Task: estimate the r2SCAN meta-GGA result for Sr2CoSe4 (space group P21/c).
Answer: D_calc 5.03 g/cc, ΔE vs. competing phases 92 meV atom⁻¹, atomization energy per atom 4.04 eV/atom and N(EF) 0.44 per eV per atom

Q: What does r2SCAN+rVV10 give for BiCuTiO4 (space group Pc)?
A: The D_calc is 7.15 g/cc, the ΔE vs. competing phases is 39 meV atom⁻¹ and the atomization energy per atom is 5.32 eV/atom.

Task: estimate the r2SCAN+rVV10 result for ZnPtS2 (space group No. 58).
Answer: D_calc 7.24 g/cc, ΔE vs. competing phases 96 meV atom⁻¹ and atomization energy per atom 4.14 eV/atom

Q: What does r2SCAN meta-GGA give for TlRuO4 (space group No. 14)?
A: The D_calc is 8.41 g/cc, the ΔE vs. competing phases is 14 meV atom⁻¹ and the atomization energy per atom is 4.23 eV/atom.

Q: What does r2SCAN+rVV10 give for SnGeO (space group No. 63)?
A: The D_calc is 6.14 g/cc, the ΔE vs. competing phases is 255 meV atom⁻¹, the atomization energy per atom is 4.18 eV/atom and the N(EF) is 0.05 per eV per atom.

Q: What does r2SCAN+rVV10 give for Zn3SnO5 (space group No. 31)?
A: The D_calc is 6.26 g/cc, the ΔE vs. competing phases is 14 meV atom⁻¹ and the atomization energy per atom is 4.28 eV/atom.

Q: What does r2SCAN+rVV10 give for Al2SnO5 (space group C2/c)?
A: The D_calc is 5.42 g/cc, the ΔE vs. competing phases is 44 meV atom⁻¹ and the atomization energy per atom is 5.94 eV/atom.

Task: estimate the r2SCAN+U+rVV10 result for Ni2SnO5 (space group P-3m1).
Answer: D_calc 5.96 g/cc, ΔE vs. competing phases 328 meV atom⁻¹ and N(EF) 0.27 per eV per atom

Experiment gives Bi2O3 (P21/c) a density of 9.2 g/cm³ (α, directly measured density) and a cohesive energy of 3.61 eV per atom (heats of formation).
Q: What does r2SCAN meta-GGA give for Bi2O3 (bismuth oxide) (space group No. 14)?
A: The D_calc is 8.34 g/cc, the ΔE vs. competing phases is 29 meV atom⁻¹ and the atomization energy per atom is 3.84 eV/atom.

Q: What does r2SCAN+rVV10 give for Mg4InPSe4 (space group Pmc21)?
A: The D_calc is 3.58 g/cc, the ΔE vs. competing phases is 22 meV atom⁻¹ and the atomization energy per atom is 3.65 eV/atom.

Task: estimate the r2SCAN+rVV10 result for Li2TlBi (space group Fm-3m).
Answer: D_calc 7.92 g/cc, ΔE vs. competing phases 10 meV atom⁻¹ and atomization energy per atom 2.45 eV/atom

Task: estimate the r2SCAN+rVV10 result for Ta2Te5 (space group No. 25).
Answer: D_calc 8.61 g/cc, ΔE vs. competing phases 30 meV atom⁻¹, atomization energy per atom 4.52 eV/atom and N(EF) 0.43 per eV per atom